First-principles data

Task: estimate the r2SCAN result for TaP (100) (space group I4₁md, tetragonal) (film thickness 9.9 Å).
Answer: average nearest-neighbour interatomic distance 2.468 Å, slab thickness between the outermost nuclei 8.479 Å and smallest interatomic separation 2.373 Å

Q: What does PBEsol give for BaMn₂Bi₂ (101) (space group I4/mmm, tetragonal) (film thickness 8.6 Å) (remark: not the ground state)?
A: The average nearest-neighbour interatomic distance is 2.829 Å, the slab thickness between the outermost nuclei is 7.518 Å and the smallest interatomic separation is 2.647 Å.

Q: What does PBEsol give for TaRhCoZn (110) (space group F4̄3m, cubic) (film thickness 8.5 Å)?
A: The average nearest-neighbour interatomic distance is 2.491 Å, the slab thickness between the outermost nuclei is 6.823 Å and the smallest interatomic separation is 2.435 Å.

Task: estimate the r2SCAN result for Ni₆SbTe₂ (100) (space group I4mm, tetragonal) (film thickness 3.8 Å).
Answer: average nearest-neighbour interatomic distance 2.419 Å, slab thickness between the outermost nuclei 3.268 Å and smallest interatomic separation 2.300 Å

Task: estimate the r2SCAN result for Ru₂IrSi₃ (110) (space group P4/mmm, tetragonal) (film thickness 6.3 Å).
Answer: average nearest-neighbour interatomic distance 2.469 Å, slab thickness between the outermost nuclei 4.329 Å and smallest interatomic separation 2.389 Å

Q: What does HSE06 give for the (010) surface of Mg2Cd2ZnS5 (space group Cm) (4.0 Å film)?
A: The average nearest-neighbour interatomic distance is 2.341 Å, the slab thickness between the outermost nuclei is 2.584 Å and the smallest interatomic separation is 2.254 Å.

Task: estimate the HSE06 result for the (001) surface of CdAs2 (space group P41212) (20.6 Å film).
Answer: average nearest-neighbour interatomic distance 2.483 Å, slab thickness between the outermost nuclei 18.62 Å and smallest interatomic separation 2.400 Å

Q: What does r2SCAN give for V₄ZnC₂S (112̄0) (space group P6̄m2, hexagonal) (film thickness 4.5 Å)?
A: The average nearest-neighbour interatomic distance is 2.081 Å, the slab thickness between the outermost nuclei is 4.784 Å and the smallest interatomic separation is 1.966 Å.

Q: What does r2SCAN give for CoAgAl (100) (space group I4mm, tetragonal) (film thickness 8.7 Å)?
A: The average nearest-neighbour interatomic distance is 2.485 Å, the slab thickness between the outermost nuclei is 7.933 Å and the smallest interatomic separation is 2.328 Å.

Task: estimate the PBEsol result for Pu₂Pd₂In (101) (space group P4/mbm, tetragonal) (film thickness 3.5 Å) (remark: not the ground state).
Answer: average nearest-neighbour interatomic distance 2.902 Å, slab thickness between the outermost nuclei 3.037 Å and smallest interatomic separation 2.846 Å

Task: estimate the r2SCAN result for TiNb₂Si₂ (100) (space group P4/mbm, tetragonal) (film thickness 10.0 Å).
Answer: average nearest-neighbour interatomic distance 2.520 Å, slab thickness between the outermost nuclei 8.591 Å and smallest interatomic separation 2.412 Å

Q: What does HSE06 give for RbCaSb (100) (space group P4/nmm, tetragonal) (film thickness 10.7 Å)?
A: The average nearest-neighbour interatomic distance is 3.269 Å, the slab thickness between the outermost nuclei is 7.903 Å and the smallest interatomic separation is 3.022 Å.